First-principles data

compound & space group & case & theory & remark & result \\
\hline
Ga5As4Sb & I-4 & Zn substituting for Ga (next to 4 As), 1 in 20 & EV93 & - & theoretical widest gap near the Fermi level 0.869 eV; theoretical gap between filled and empty levels 0.000 eV \\
AlO$_{6}$Ta$_{2}$ & P4$_{2}$/mnm, No. 136 & (001) surface, 8.9 Å thick film & r2SCAN meta-GGA & - & work function 4.27 eV \\
PdPt$_{9}$Ti$_{2}$ & P4/mmm, No. 123 & substitutional nickel impurity at the platinum site (site 2 of 4), substituted fraction x = 1/18 & r2SCAN meta-GGA & - & density of states within about 0.4 eV of the Fermi level 0.740 states/eV per atom \\
Ag$_{2}$AuSn & I$\bar{4}$m2, No. 119 & (100) surface, 4.3 Å thick film & HSE06 hybrid DFT & doubtful & work function 4.23 eV \\
Ba$_{2}$CuHgO$_{4}$ & P4/mmm, No. 123 & - & GGA-PBEsol & - & volume 17.8 Å³/atom \\
Au8Cu7Mo & Fmmm & close pair & GGA-PBEsol & doubtful & interaction energy of the pair (negative for attraction) -1.462 eV \\
Pb$_{3}$S$_{4}$Sn & P$\bar{1}$, No. 2 & neutral lead antisite on the tin site, 32-atom simulation cell, with respect to the elemental phases & GGA-PBEsol & - & defect formation energy -0.19 eV \\
CuSnSb2 & I-42d & - & HSE06 hybrid DFT & - & density of states within about 0.4 eV of the Fermi level 0.410 states/eV per atom \\